Calculated properties

Ca3Sc2O6 (I4/mmm) was studied in MACE-MPA-0 (machine-learned potential), where its cell volume per atom equals 14 Å³ per atom.

ordered ZrS1.5Se0.5 (Pm) was studied in rev-vdW-DF2, where its cell volume per atom equals 23 Å³ per atom.